Simulation summary

RbLiSeO3·2H2O (space group P1) by r2SCAN shifted to the HSE06 gap → RI at 589 nm (vibration direction 28° from a) 1.56, principal index of refraction at λ = 589 nm with vibration direction 15° from c 1.62, RI at 589 nm (vibration direction 15° from b) 1.63
LaMg2InSn (space group I4mm) by r²SCAN → D(E_F) 0.63 per eV per atom